First-principles data

Task: estimate the PBEsol result for TiVSi (No. 129).
Answer: volume per atom 14.1 Å³ per atom

Task: estimate the AM05 result for ScAsS2 (No. 15) (remark: doubtful: it includes the strain energy of another functional's geometry).
Answer: E_f -0.92 eV atom⁻¹